We ran HSE06 hybrid DFT on the (100) surface of CaMnOS in Cmc21 (9.4 Å film) (remark: not the ground state) and found that its surface formation energy is 0.8 J/m².
When the (100) facet of tetragonal HfCrN in P4/nmm (film 4.6 angstroms in thickness) is calculated with r2SCAN meta-GGA (remark: doubtful), the surface formation energy is 2.4 J/m².
When the (001) surface of rock-salt YSe in Fm-3m (14.2 Å film) is calculated with r2SCAN meta-GGA, the surface formation energy is 0.5 J/m².
When the (101) facet of tetragonal Y2Sb in P4/nmm (film 11.7 angstroms in thickness) is calculated with r2SCAN+SOC (remark: doubtful: it includes the strain energy of another functional's geometry), the surface formation energy is 1.3 J/m².
When the (110) facet of tetragonal HfPd2Au in P4/mmm (film 4.8 angstroms in thickness) is calculated with MACE-MPA-0 (machine-learned potential), the surface formation energy is 1.1 J/m².
When the (100) facet of orthorhombic LaCo2Ga5 in Immm (film 7.9 angstroms in thickness) is calculated with r2SCAN+rVV10, the surface formation energy is 1.6 J/m².
When the (001) facet of tetragonal La5RuTe4 in I4/m (film 9.6 angstroms in thickness) is calculated with PET-OMAD-S (machine-learned potential), the surface formation energy is 0.4 J/m².
When the (100) facet of orthorhombic V2Ni3 in Cmcm (film 6.3 angstroms in thickness) is calculated with MACE-MPA-0 (machine-learned potential), the surface formation energy is 2.3 J/m².
We ran HSE06 hybrid DFT on the (101) facet of tetragonal AuAgIn4 in P4/mmm (film 3.8 angstroms in thickness) (remark: doubtful: it includes the strain energy of another functional's geometry) and found that its surface formation energy is 0.5 J/m².
When the (001) facet of monoclinic IrSbP in P2_1/c (film 5.8 angstroms in thickness) is calculated with DFT (PBEsol), the surface formation energy is 1.4 J/m².
When the (100) facet of tetragonal BaAu2GaGe in P4/nmm (film 4.6 angstroms in thickness) is calculated with r2SCAN meta-GGA, the surface formation energy is 0.7 J/m².
We ran DFT-LDA on the (110) facet of tetragonal BeCN2 in I-42d (film 10.9 angstroms in thickness) (remark: doubtful: it includes the strain energy of another functional's geometry) and found that its surface formation energy is 0.6 J/m².
We ran PBEsol+D3 on the (100) surface of SrTe2 in I4/mcm (13.8 Å film) (remark: doubtful: it includes the strain energy of another functional's geometry) and found that its surface formation energy is 0.7 J/m².
We ran HSE06 hybrid DFT on the (001) facet of triclinic AuGaTe3 in P-1 (film 12.5 angstroms in thickness) (remark: doubtful: it includes the strain energy of another functional's geometry) and found that its surface formation energy is 0.3 J/m².
When the (110) surface of Ta4Nb5Rh in P4/mmm (9.2 Å film) is calculated with HSE06 hybrid DFT (remark: doubtful: it includes the strain energy of another functional's geometry), the surface formation energy is 2.4 J/m².
We ran TPSS on the (11-20) surface of NaLiBe2As2 in P-3m1 (3.8 Å film) (remark: doubtful: it includes the strain energy of another functional's geometry) and found that its surface formation energy is 0.5 J/m².